Computed values

According to revTPSS, ZnPt<sub>2</sub>Si<sub>2</sub> in C2/m has a density of states within about 0.2 eV of the Fermi energy of 0.282 states/eV per atom.

At the r2SCAN level, TiCo<sub>2</sub>Mo in I4/mmm shows a density of states within about 0.2 eV of the Fermi energy of 1.069 states/eV per atom and a ⟨v<sub>F</sub>⟩ of 3.437 10⁵ m/s.

At the HISS level, Al<sub>3</sub>Rh<sub>4</sub>Sc in R-3m (lattice fixed to that of ScRh<sub>4</sub>Ga<sub>3</sub>) shows a density of states within about 0.2 eV of the Fermi energy of 0.156 states/eV per atom.

According to WC, IrMoTaTi in F-43m has a density of states within about 0.2 eV of the Fermi energy of 0.315 states/eV per atom and a ⟨v<sub>F</sub>⟩ of 4.048 10⁵ m/s.

In the lab, Mn3Si (D0_3, Fm-3m) shows an ordered moment of 0.19 μB (for Mn, 4.2 K, B/D sites). At the PBEsol level, Mn<sub>3</sub>Si in Pm-3n shows a density of states within about 0.2 eV of the Fermi energy of 1.387 states/eV per atom, a spin polarization near E<sub>F</sub> of 32.51 %, an elastic modulus C<sub>11</sub> of 449.6 GPa, an elastic modulus C<sub>44</sub> of 99.31 GPa and a largest local spin magnetic moment μ<sub>spin</sub> of 0.535 Bohr magnetons.

According to PBEsol+SOC, Cr5Fe3 in Cmmm has a density of states within about 0.2 eV of the Fermi energy of 1.060 states/eV per atom, a largest local spin magnetic moment μ<sub>spin</sub> of 1.912 Bohr magnetons and a maximum absolute local orbital moment of 0.043 Bohr magnetons.

At the r2SCAN level, Ti3MnPd4 in P4/mmm (-0.8% biaxial strain in the (001) plane) shows a density of states within about 0.2 eV of the Fermi energy of 0.541 states/eV per atom, an E<sub>strain</sub> of 1.040 meV/atom and a mean in-plane stress σ<sub>∥</sub> (positive = tensile) of -1.431 GPa.

At the r2SCAN level, Cu<sub>2</sub>Ni<sub>7</sub> in P-31m (at 12 GPa) shows a density of states within about 0.2 eV of the Fermi energy of 1.049 states/eV per atom, a spin polarization near E<sub>F</sub> of -70.69 % and a largest local spin magnetic moment μ<sub>spin</sub> of 0.678 Bohr magnetons.

At the r2SCAN level, ScP in P-6m2 (-1.5% uniaxial strain along [11-20]) shows a density of states within about 0.2 eV of the Fermi energy of 0.094 states/eV per atom, an E<sub>strain</sub> of 2.073 meV/atom and a tension-positive uniaxial stress of -2.174 GPa.

According to TM, FeTa<sub>6</sub>Sb<sub>2</sub> in P-62m has a density of states within about 0.2 eV of the Fermi energy of 0.582 states/eV per atom.

At the MVS level, Zn<sub>2</sub>LaGeC in Cmcm (ε<sub>biax</sub> = +1.6% in the (001) plane) shows a density of states within about 0.2 eV of the Fermi energy of 0.427 states/eV per atom.

At the WC level, ScAgGe2 in P4/nmm shows a density of states within about 0.2 eV of the Fermi energy of 0.479 states/eV per atom.

At the LDA level, Tl2Sc2As2O in I4/mmm (on the lattice of K2Sc2As2O) shows a density of states within about 0.2 eV of the Fermi energy of 0.195 states/eV per atom.

According to r2SCAN, LaVGeN in P4/nmm has a density of states within about 0.2 eV of the Fermi energy of 0.431 states/eV per atom.

At the PBEsol level, ReGe in P213 shows a density of states within about 0.2 eV of the Fermi energy of 0.711 states/eV per atom.

At the vdW-DF3-opt2 level, HfZrNi4Si4 in Cmmm shows a density of states within about 0.2 eV of the Fermi energy of 0.584 states/eV per atom.

At the PBEsol level, NiCuIn2Bi4 in P3m1 shows a density of states within about 0.2 eV of the Fermi energy of 0.609 states/eV per atom.

At the HSE12s+SOC level, infinite-layer SrCuO2 in P4/mmm (at 2 GPa) shows a density of states within about 0.2 eV of the Fermi energy of 0.139 states/eV per atom.

According to TM, Ru<sub>6</sub>MoCr in P-6m2 (under uniaxial strain of +1% in the [11-20] direction) has a density of states within about 0.2 eV of the Fermi energy of 1.086 states/eV per atom.

According to HSE06, Cu3Au-type Ir<sub>3</sub>Ti (at 6 GPa) has a density of states within about 0.2 eV of the Fermi energy of 0.477 states/eV per atom and a ⟨v<sub>F</sub>⟩ of 5.841 10⁵ m/s.

According to r2SCAN+D3(BJ), ReVS4 in R3m, #160 has a density of states within about 0.2 eV of the Fermi energy of 0.842 states/eV per atom.

At the SG4 level, W<sub>3</sub>V<sub>4</sub> in R-3m shows a density of states within about 0.2 eV of the Fermi energy of 1.000 states/eV per atom.

According to HSE06, TaPt6Ge in P4/mmm has a density of states within about 0.2 eV of the Fermi energy of 0.398 states/eV per atom.

According to MVS, ReTiSe<sub>4</sub> in P2/m (lattice fixed to that of TiMnSe<sub>4</sub>) has a density of states within about 0.2 eV of the Fermi energy of 0.500 states/eV per atom.